DFT results

We ran r2SCAN+rVV10 on FePd(001) (P4/mmm) on In(110) (I4/mmm) and found that its ideal work of separation is 2.41 J m-2, its shortest distance across the interface is 2.68 Å and its work function difference (FePd minus In) is 0.593 eV.
When YCu5(10-10) (P6/mmm) on TaN(100) (Fm-3m), fit 2 is calculated with r2SCAN+rVV10, the ideal work of separation is 2.52 J m-2, the shortest distance across the interface is 2.09 Å and the work function difference (YCu5 minus TaN) is 0.428 eV.
We ran r2SCAN+rVV10 on two-layer TiOBr and found that its W_sep is 0.238 J m-2, its shear stiffness is 16.6 GPa/nm and its interlayer gap between outermost atomic planes is 2.90 Å.
When Mo2GaC(0001) (P6_3/mmc) on SiS2(100) (Ibam) is calculated with r2SCAN+rVV10 (remark: this method failed a lab check: work of separation), the ideal work of separation is 2.25 J m-2.